{"formula": "Mo diffusion along the coincidence interface of Ru(0001) with Si-terminated 3C-SiC(111)", "case": "4:3 surface unit cells, twist angle 30°, in-plane strain in SiC of 1.4% and 1.4%", "xc": "r2SCAN", "remark": "this method missed its lab check; an idealized interface", "relative energy of substitutional Mo, referenced to the most stable Mo state there [eV]": 0.00, "energy of the Mo_Ru–V_Ru pair relative to the most stable Mo state there [eV]": 2.00}
{"formula": "gaseous InMe(Me-amd)", "case": "name: (N,N'-dimethylacetamidinato)(methyl)indium", "xc": "CCSD(T)//ωB97X-D3(BJ)", "remark": "not checked against measurements", "vertical ionization energy [eV]": 6.47, "ionization energy (adiabatic) [eV]": 5.42, "vertical electron affinity [eV]": 0.72, "EA (adiabatic) [eV]": 1.26, "anion vertical electron detachment energy (VEDE) [eV]": 1.62}
{"formula": "aqueous complexation of [TiO(H2O)5]²⁺ by C6H6O3 yielding [Ti(C6H5O3)(OH)(H2O)3]²⁺ + 2 H2O", "case": "ligand, in any protonation state: maltolate", "xc": "PBE0-D3(BJ)/SMD//B3LYP-D4 with no outer waters", "remark": "not checked against measurements, and ωB97M-V/SMD's mean absolute error on binding constants is 9.3 log units", "logarithm of the equilibrium constant (log_10 K) at 25 °C": 5.0}
{"formula": "HCHO(a) → CH2(a) + O(a) on RuAl(110)-Al/Ru", "xc": "rev-vdW-DF2", "remark": "not checked against measurements", "reaction energy with each species adsorbed separately [eV]": -0.74}